Simulation summary

| formula | system | functional | remark | QTAIM charge of the C solute [e] | Voronoi atomic volume of segregated C [Å³] |
|---|---|---|---|---|---|
| C at the Mo(110)/α-quartz SiO₂(0001) coincidence interface with O-terminated SiO₂ | lowest-energy site, one solute atom per 1.19 nm², 17:6 surface unit cell match, twist angle 4.7°, SiO₂ strain -0.9% and -4.3% | r²SCAN | an idealized interface, with no sites tried inside the SiO2; the partner has distorted | -1.55 | 9.4 |